{"compound": "monoclinic HfO2", "space_group": "P21/c", "system": "W on Hf's site next to Y on Hf's site, charge -1, spin 1, about C1 symmetry", "method": "PBEsol on HSE06 geometries", "combined contribution of all hafnium atoms to the net spin magnetisation [electrons]": 0.13, "combined contribution of all oxygen atoms to the net spin magnetisation [electrons]": 0.51, "combined contribution of all tungsten atoms to the net spin magnetisation [electrons]": 1.36, "combined contribution of all yttrium atoms to the net spin magnetisation [electrons]": 0.00}